Simulation summary

At the WC level, the (001) face of RbBS3 (#14) (film thickness 8.4 Å) shows an ionisation energy of 4.4 eV.